DFT results

[PET-OMat-S (machine-learned potential)] O2PbSTi (P4/mmm, #123): lowest q = 0 optical phonon frequency ν_opt (minus sign if imaginary) = -336.3 cm^-1